Calculated properties

Formula  Space group  Case  Method  Remark  Result
TaWS3Te  P3m1  Cr at the W position, 1/4 substitution  LDA  doubtful  electronic DOS in a window of about ±0.4 eV centered on the Fermi energy 0.388 states/eV per atom
LuScTa2O8  C2  neutral Ta vacancy defect (site 2 of 2), supercell size: 24 atoms  r2SCAN  -  total spin moment m_s of the cell 5 Bohr magnetons; largest on-site spin moment 1.139 Bohr magnetons